Computed values

At the MACE-MPA-0 (machine-learned potential) level, Sn₅PbCd₂Se₂Te₆ (space group Fmmm) shows a compression modulus of 41 GPa.